Formula; Symmetry; System; Functional; Remark; Surface energy [J/m²]
ruthenium monoboride(100) surface; Immm; film thickness 5.8 Å; PBEsol; -; 2.96
Al₈Co₂Fe(001) surface; Immm; film thickness 10.6 Å; EAM (force field); not the ground state; 1.32
Sn₂Au(001) surface; C2/c; film thickness 6.4 Å; r²SCAN; -; 0.56
ordered TaW₀.₅Mo₀.₅(110) surface; P4/mmm; film thickness 9.1 Å; HSE06; doubtful: it includes the strain energy of another functional's geometry; 3.06